Simulation summary

At the r2SCAN+rVV10 with HSE06 band edges level, tetragonal copper indium diselenide (103) with a tetragonal silver aluminum selenide (103) overlayer, coincidence cell 2 (remark: not checked against measurements) shows a valence-band edge of AgAlSe₂ above that of CuInSe₂ of -0.68 eV and a conduction-band edge of AgAlSe₂ above that of CuInSe₂ of 0.89 eV.